DFT results

| crystal | space group | case | functional | remark | result |
|---|---|---|---|---|---|
| Sc4In3GaO12 | #2 | - | DFT-HSE06 | doubtful: it includes the strain energy of another functional's geometry | formation energy -2.63 eV per atom |
| Rb4I3BrF4 | Amm2 | - | DFT-HSE06 | - | mean distance from I to its 2 nearest neighbours 2.602 Å |
| In2Ga2TeSe2S | #8 | - | SevenNet-0+D3(BJ) (machine-learned potential) | - | formation energy -0.48 eV per atom |
| Ba2CaMg6Sb6 | #162 | - | DFT-r2SCAN | - | volume 31.3 Å³ per atom |
| NbCoGa2 | #123 | uniaxial [100] strain of -2% | DFT-r2SCAN | - | lowest optical phonon at the zone centre (negative if imaginary) 116.0 cm⁻¹ |
| KNa2P | #59 | (001) in-plane biaxial strain of +1.5% | DFT (LDA) | without LO-TO splitting | highest zone-center phonon frequency 235 cm⁻¹ |
| Zr4B2SnGe | #187 | - | HSEsol | - | density of states within about 0.2 eV of the Fermi level 0.235 states/eV per atom |
| Zn3SSe2 | #119 | - | DFT-r2SCAN | - | computed band gap 2.07 eV |
| CdCu2ZnO4 | #111 | - | MS-B86bl | doubtful: the cell and its end members may not have kept one structure | energy of mixing from Cd3ZnO4 and Cu3ZnO4 in the P-43m structure -28.97 meV/atom |
| K2NaInF6 | Fm-3m | - | DFT-HSE06 | - | volume 16.0 Å³ per atom |
| Ca2CuAuZn4Sn2 | Amm2 | - | rev-vdW-DF2 | - | formation energy -0.32 eV per atom |
| SbTe5 | #10 | - | DFT-PBEsol | - | volume 31.3 Å³ per atom |